First-principles data

A Zn atom (neighbours O at 1.92, 1.96, 1.99 and 2.02 Å; nearest metal Ga at 3.07 Å; 2.33 Å from the defect) at an O vacancy (charge +1; the missing O was bonded to 1 In, 1 Ga and 1 Zn; nearest metals Ga at 1.9 Å, Zn at 2.3 Å, In at 2.6 Å, Zn at 3.0 Å and In at 3.5 Å) in amorphous In-Ga-Zn oxide (In:Ga:Zn = 4:2:3) was studied in r2SCAN meta-GGA (remark: not checked against measurements; a learned potential made the glass; it may ionize in a larger cell; the isotropic part lacks core polarization; this form is never the stable one in HSE06), where its ⁶⁷Zn isotropic hf coupling equals -7.0 MHz, its ⁶⁷Zn hyperfine tensor eigenvalue closest to zero equals -3.0 MHz, its principal ⁶⁷Zn HFCC (middle in magnitude) equals -8.2 MHz and its largest-magnitude principal value of the ⁶⁷Zn hyperfine tensor equals -9.6 MHz. Ta(NH₂)I* → Ta(NH)I* + H* on the N-terminated ε-TaN(10-11) surface was studied in RPBE//rev-vdW-DF2 (remark: this method puts whole depositions too far uphill), where its reaction energy for separately adsorbed reactants and products equals -1.00 eV. the reaction Ru(acac)2(CO)2* → Ru(acac)(CO)2* + acac* on Ru(0001) precovered with 5.7 NH per nm² (1.59 nm² cell, acac: acetylacetonate) was studied in RPBE//rev-vdW-DF2 (remark: DFT didn't follow the whole path; the clean surface's value is doubtful), where its transition-state destabilisation relative to the clean surface, both energies referenced to the gas (positive = less stable) equals 0.58 eV. Within DFT (PBEsol), cobalt at the coincidence-lattice interface of rhodium (111) with the titanium-terminated (111) face of TiN (solute coverage 1 atom per 1.00 nm², 16:13 coincidence cell, 13.9° rotation, TiN strained -0.4% and -0.4%) (remark: the same calculation in r2SCAN missed its lab check; an idealized interface, with no sites tried inside the TiN; the conductor would break within itself first) is found to have a solute-induced change in the work of separation per solute atom in the Rice-Wang model, solute on the TiN side after fracture (negative = embrittling) of 0.55 eV.